Computed values

According to TASK, a near-interface V_Si decorated with H at the Si₃N₄–Si(001) interface (1.2 Å from interface 1 on the Si side) (remark: one site in one model; one charge is only metastable; includes a wider rearrangement of the stack; the same calculation in HSE06 missed its lab check) has an energy of the -1/-2 charge transition level above the valence-band maximum of silicon of 3.82 eV and an energy of the -1/-3 charge transition level above the valence-band maximum of silicon of 3.01 eV.
According to r²SCAN, interstitial H near the Si(001)/SiO₂ interface (z = 2.7 Å into a-SiO₂ (z = 0 at interface 1), nearest bonded atoms 1 O at q = +1 and 1 Si at q = -1) (remark: one site in one model; its depth differs with its charge; the same calculation in HSE06 missed its lab check) has an energy of the +1/-1 charge transition level above the valence-band maximum of silicon of 0.67 eV.
According to HISS, an O vacancy near the interface of Hf₀.₅Zr₀.₅O₂ on SiO₂ on Si(001) (2.7 Å into the amorphous Hf0.5Zr0.5O2 from interface 2, the first interface of SiO2 with Hf0.5Zr0.5O2, at a site bonded to 1 Hf + 2 Zr) (remark: one site in one model; a metastable level in HSE06; includes a wider rearrangement of the stack; not converged with the cell's size; a lower structure may be missing; the same calculation in HSE06 missed its lab check) has an energy of the +2/+1 charge transition level above the valence-band maximum of silicon of 1.06 eV.
According to TASK, interstitial H near the interface of Si4O5N2 on Si(001) (1.3 Å into the Si from interface 1, bonded to 1 N at charge +1, bonded to 1 Si at charge -1) (remark: one site in one model; one charge is only metastable; its rebonding leaves an atom further out short of a bond; its depth differs with its charge; the same calculation in HSE06 missed its lab check) has an energy of the +1/0 charge transition level above the valence-band maximum of silicon of 1.07 eV.